| crystal | case | method | remark | lattice constant set equal to that of the correspondingly strained monolayer [angstrom] | change in the vacuum-to-vacuum electric potential difference, top minus bottom [mV] | switchable 2D sheet polarization (half the size of the change in dipole per area normal to the plane) [pC/m] | barrier height along the sliding path [meV per unit cell] | sliding energy barrier per unit area [meV/Å^2] | maximum shear stress along the interlayer sliding path [MPa] |
|---|---|---|---|---|---|---|---|---|---|
| a parallel bilayer of MoS2 sliding from AbA BcB to AbA CaC stacking | at -2% biaxial strain, sites lettered from the bottom, anions in capitals | LDA | not checked against measurements | 3.058 | 148.4 | 0.657 | 17.70 | 2.186 | 636 |